barium chromium niobium oxide Ba2CrNbO6 (Fm-3m)
functional: a learned potential, quasi-harmonic to first order, on a structure that the potential relaxed and DFT didn't
axial thermal expansivity (1/c)(dc/dT) at 300 K from an ML potential: 7.8 ppm/K

Cd3Sc2Ge3S12 (P312)
functional: a learned potential, quasi-harmonic to first order, on a structure that the potential relaxed and DFT didn't
axial thermal expansivity (1/c)(dc/dT) at 300 K from an ML potential: 0.5 ppm/K

strontium hafnium oxide SrHfO3 (Pnma)
functional: a learned potential, quasi-harmonic to first order, on a structure that the potential relaxed and DFT didn't
axial thermal expansivity (1/c)(dc/dT) at 300 K from an ML potential: 11.0 ppm/K
measured: linear thermal expansion coefficient = 11.3 10⁻⁶/K (perovskite, polycrystal, 300 to 1200 K)

strontium rhenium oxide Sr4Re6O19 (I23)
functional: a learned potential, quasi-harmonic to first order, on a structure that the potential relaxed and DFT didn't
axial thermal expansivity (1/c)(dc/dT) at 300 K from an ML potential: 4.8 ppm/K

ruthenium palladium arsenide RuPdAs6 (Pn-3)
functional: a learned potential, quasi-harmonic to first order, on a structure that the potential relaxed and DFT didn't
axial thermal expansivity (1/c)(dc/dT) at 300 K from an ML potential: 6.7 ppm/K

silver aluminum oxide AgAlO2 (R-3m)
functional: a learned potential, quasi-harmonic to first order, on a structure that the potential relaxed and DFT didn't
axial thermal expansivity (1/c)(dc/dT) at 300 K from an ML potential: 4.0 ppm/K